Crystal	Symmetry	Case	Method	Remark	Result	experiment
TaNb2WC2	P3m1	-3% biaxial strain in the (0001) plane	DFT-PBE	-	computed band gap Eg 0.00 eV	-
ordered W0.5Mo0.5N	P3m1, #156	-	DFT-PBE	-	average DOS within approximately ±0.4 eV of the Fermi level 0.463 states/eV per atom	-
Au4BeO6	R-3m, #166	-	SevenNet-l3i5 (machine-learned potential)	without LO-TO splitting	highest-frequency Γ mode without LO–TO splitting 548 cm-1	-
C2Nb2TaV	Cm, #8	-	DFT (r2SCAN)	-	shortest Ta–X distance (X in the first shell) 2.147 Å; d_max from Ta to its first coordination shell 2.168 Å	-
ordered W0.5Mo0.5Se0.5S0.5Te	P3m1, #156	-	rev-vdW-DF2	-	direction-averaged hole mass mh (harmonic mean) 1.075 m_0	-
ordered HfSn0.5Si0.5O4	Pm, #6	-	PW91	-	computed direct gap Eg,dir 2.646 eV	-
InO3Sc	Pm-3m, #221	-	DFT (r2SCAN)	-	average DOS within approximately ±0.2 eV of the Fermi level 0.403 states/eV per atom	-
CoW5	Cmmm, #65	-	DFT-PBEsol	-	d_max from W to its first coordination shell 3.165 Å	-
AlB2-type chromium diboride	P6/mmm, #191	at p = 8 GPa	RPBE	-	magnetic moment 0.47 Bohr magnetons per atom	-
ordered AlP0.5As0.5	R3m, #160	biaxial ε∥ = -2.4%, (11-20) plane	PBE0@PBE	-	computed band gap Eg 2.35 eV	-
AuSbS2	P4mm	-	PBE+D3(BJ)	-	average volume per atom 21.5 A^3/atom	-
ordered Ga0.5In0.5P0.5Sb0.5	Pmm2, #25	+2% (001) biaxial strain, out-of-plane dimension fixed	r2SCAN0	doubtful: the run may have ended in a false, metastable or unconverged electronic or spin state	computed direct gap Eg,dir 0.259 eV	-
SnSi4Ge5	I-4m2	-3.6% biaxial strain in the (001) plane	DFT (r2SCAN)	without LO-TO splitting	highest-frequency Γ mode without LO–TO splitting 424 cm-1	-
CdPbSTe	Pmm2, #25	-	DFT-PBEsol	-	computed band gap Eg 0.00 eV	-
indium(II) sulfide (InS)	-	freestanding sheet	HSE06@PBE	-	conduction band minimum below the vacuum level 4.15 eV	-
ordered Sn0.125Ge0.125Si0.75	P-42m, #111	at p = 1.5 GPa	PBE0	-	computed band gap Eg 1.40 eV	-
silicon(IV) sulfide (SiS2)	Pa-3, #205	-	DFT (r2SCAN)	doubtful: it includes the strain energy of another functional's geometry	total-energy difference E − E_Ibam 576.6 meV per atom	-
ordered Ta0.5Nb0.5As0.25P0.75	C2, #5	-2% strain applied along the [010] axis	DFT-PBEsol	-	a-axis lattice constant 4.759 Å; cell parameter along the b axis 11.14 Å; lattice parameter c 4.759 Å; mass per unit volume 9.423 g/cm^3; mean nearest-neighbor separation 2.515 Å; shortest P–X distance (X in the first shell) 2.494 Å	-
InSn3	Fm-3m, #225	-	WC	-	average DOS within approximately ±0.2 eV of the Fermi level 0.580 states/eV per atom; average band velocity magnitude at EF 10.71 10⁵ m/s	-
orthorhombic calcium difluoride	-	-	DFT-PBE	-	ΔEf -3.85 eV/atom	CaF2 (fluorite, Fm-3m): formation enthalpy = -1215 kJ/mol (298 K)
Co3NiSi8	Cmmm, #65	at p = 16 GPa	GFN1-xTB (tight binding)	-	average volume per atom 12.7 A^3/atom	-
Ca4GaSb	R-3m	-	PET-MAD-S 1.6 (machine-learned potential)	-	bulk modulus B 32 GPa	-
AgCs3S	P63/mmc, #194	-	SevenNet-l3i5 (machine-learned potential)	doubtful: it relaxed to a cell whose proportions differ from the given one's by over 8%; without LO-TO splitting	highest-frequency Γ mode without LO–TO splitting 227 cm-1	-
ordered Mg0.5Cd0.5S0.75Se0.25	Cmmm, #65	-	HSE03	-	computed band gap Eg 0.75 eV	-